Calculated properties

formula, symmetry, case, theory, remark, result
SiH2(NEt2)2 adsorbed on bare GaAs(110), -, "coverage 0.55 per nm², intact", r2SCAN+rVV10, this method missed its lab check, "adsorption energy, defined as E(adsorbate/surface) − E(surface) − E(free adsorbate) -1.05 eV"
a Ga vacancy near the interface of Al2O3 on Ga-terminated GaAs(001), -, "3.2 Å into the GaAs from interface 1, the upper cation-terminated (001) face of GaAs against Al2O3, at a site bonded to 4 As", r²SCAN, one site in one model; one charge is only metastable; includes a wider rearrangement of the stack; the defect moves or rebonds away from this site; not converged with the cell's size; the same calculation in HSE06 missed its lab check, +2/+1 CTL relative to the GaAs VBM -0.07 eV; +1/0 CTL relative to the GaAs VBM 0.87 eV
α-Al2O3, R-3c, "C on O's site next to Si on Al's site, charge 0, spin 1/2, about C1 symmetry, nucleus: O with 3 Al at 1.88 to 1.98 Å and 1 Si at 1.92 Å, 2.66 Å from the atom with the most spin", r2SCAN on HSE06 geometries, in a test radical the isotropic part was over 25% off the all-electron value, ¹⁷O isotropic hyperfine coupling constant -11.8 MHz; ¹⁷O anisotropic HFCC A_aniso (A∥ = A_iso + 2A_aniso) -4.35 MHz
gaseous SeHEt, -, name: ethylhydridoselenium, binary-encounter-Bethe (BEB) theory on G0W0 levels//ωB97X-D3(BJ), not checked against measurements, total electron-impact ionization cross section at 70 eV 11.0 Å²; total electron-impact ionization cross section at 100 eV 10.4 Å²; total electron-impact ionization cross section at 200 eV 7.86 Å²; total electron-impact ionization cross section at 500 eV 4.45 Å²; total electron-impact ionization cross section at 1000 eV 2.66 Å²